DFT results

Crystal & Space group & Theory & Result \\
\hline
tetragonal Nb-V-Al compound NbVAl$_6$ & No. 123 & r2SCAN & plasma frequency 1.37 eV; rms Fermi velocity 2.52 ×10⁵ m/s; resistivity times mean free path 83.7 ×10⁻¹⁶ Ω m²; lowest plasma frequency 1.31 eV; highest plasma frequency 1.49 eV; resistivity times mean free path along best axis 64.5 ×10⁻¹⁶ Ω m² \\
Ag2Ga2Se3S & C2 & r2SCAN shifted to the HSE06 gap & refractive index at 589 nm (nearly perpendicular to the bc plane) 2.82; refractive index at 589 nm (at 6° from c) 2.95; refractive index at 589 nm (along b) 2.98 \\
orthorhombic ClNdO$_3$Se & No. 62 & r2SCAN shifted to the HSE06 gap & refractive index at 589 nm (along a) 1.94; refractive index at 589 nm (along b) 1.97; refractive index at 589 nm (along c) 1.94 \\
cubic Mg-Zn-Al compound Mg$_{16}$ZnAl$_{12}$ & No. 217 & r2SCAN & electrons per atom (filled shells, Zn 3d) 10; band centre from the Fermi level (filled shells, Zn 3d) -7.53 eV; electrons per atom (filled shells, Al 3p) 3.0; band centre from the Fermi level (filled shells, Al 3p) -3.24 eV \\
orthorhombic Ba-Pd-In compound BaPd$_3$In$_5$ & No. 63 & r2SCAN & electrons per atom (filled shells, Ba 5p) 6.0; band centre from the Fermi level (filled shells, Ba 5p) -14.04 eV; electrons per atom (filled shells, Pd 4d) 9.4; band centre from the Fermi level (filled shells, Pd 4d) -3.11 eV; electrons per atom (filled shells, In 5s) 1.1; band centre from the Fermi level (filled shells, In 5s) -5.73 eV \\
hexagonal La$_8$S (lanthanum sulfide) & No. 189 & r2SCAN & log moment slope with log volume 2.55; hydrostatic bulk modulus 29.1 GPa \\
tetragonal Zr$_2$Co$_5$GaB$_2$ (zirconium cobalt gallium boride) & No. 127 & r2SCAN & mean Bader basin volume (Zr) 12.1 Å³; mean Bader basin volume (Co) 12.0 Å³; mean Bader basin volume (Ga) 13.7 Å³; mean Bader basin volume (B) 8.4 Å³ \\
tetragonal Ba$_{13}$P$_{22}$Si$_6$Sn$_8$ & No. 121 & r2SCAN+rVV10 & mean Bader charge (Ba) 1.38 e; mean Bader charge (Sn) 0.45 e; mean Bader charge (Si) 2.02 e; mean Bader charge (P) -1.53 e \\